Calculated properties

| Compound | Symmetry | System | Functional | Remark | N(E) within ~0.2 eV of EF [states/eV per atom] |
|---|---|---|---|---|---|
| HgPtBi | P4/nmm | at 1.5 GPa | DFT (r2SCAN) | doubtful | 0.455 |